Compound	Case	Method	Remark	Adsorption energy of the reactant before it reacts (negative values mean binding) [eV]
silanol-terminated SiO2(101) in the α-cristobalite structure, αOH = 4.9 OH/nm² (single silanols only)	reaction O-TaCl4* + AlHMe2 → O-TaHCl3* + AlMe2Cl (ligand swap with a co-reactant; following O-H* + TaCl5 → O-TaCl4* + HCl; the grafted Ta is bonded to one O and one OH of the surface), A = 1.63 nm² per surface cell	r²SCAN+rVV10	not checked against measurements; that state lies past the path's highest saddle	-1.50